Computed values

TaPO5 in P4/nmm, As at the P position, 1 out of 8
functional: r2SCAN+D3(BJ)
computed widest gap near the Fermi level: 4.325 eV
computed gap between filled and empty levels: 4.325 eV